Calculations on an O atom (bonded to 1 In, 1 Ga and 1 Zn; 3.44 Å from the defect) at interstitial H (charge -1; as a hydroxyl; nearest metals Ga at 2.4 Å, In at 2.5 Å, In at 2.8 Å, In at 3.2 Å and Zn at 3.3 Å) in a-InGaZnO4 (cooling rate 3 K/ps) with r²SCAN (remark: not checked against measurements; a learned potential made the glass; it may ionize in a larger cell; metals trap two of the electrons, and in HSE06 such forms are almost never as stable as charge +1; includes a lasting rearrangement of the glass; without the cell's charged background, about 0.2 eV higher per unit of positive charge; with the core hole its sign may differ) yield an initial-state O 1s binding energy relative to the average for oxygen in the defect-free film of -0.30 eV and an initial-state O 1s core-level shift (CLS) from the same atom's binding energy in the pristine structure of 0.26 eV.
With r²SCAN, we obtain for an O atom (bonded to 2 In and 2 Ga; 3.11 Å from the defect) at an O vacancy (charge +2; the missing O was bonded to 2 In and 1 Ga; nearest metals Ga at 2.2 Å, In at 2.5 Å, In at 2.6 Å, Ga at 3.1 Å and In at 3.4 Å) in amorphous In-Ga-Zn oxide (In:Ga:Zn = 1:4:1) (remark: not checked against measurements; a learned potential made the glass; without the cell's charged background, about 0.2 eV higher per unit of positive charge; with the core hole its sign may differ) an initial-state O 1s binding energy relative to the average for oxygen in the defect-free film of 0.80 eV and an initial-state O 1s core-level shift (CLS) from the same atom's binding energy in the pristine structure of 0.23 eV.